Compound	System	Theory	Remark	O 1s binding energy shift in the initial-state approximation, relative to the O mean in the pristine film [eV]	Change in the atom's initial-state O 1s binding energy on introducing the defect [eV]
amorphous InGaZnO4	O atom (bonded to 1 Ga and 2 Zn; 3.04 Å from the defect) at an O vacancy (charge +2; the missing O was bonded to 1 In and 3 Zn; nearest metals Zn at 2.2 Å, In at 2.2 Å, Zn at 2.4 Å, Zn at 2.5 Å and Zn at 3.3 Å)	r2SCAN	not checked against measurements; a learned potential made the glass; without the cell's charged background, about 0.2 eV higher per unit of positive charge; with the core hole its sign may differ	-0.14	0.58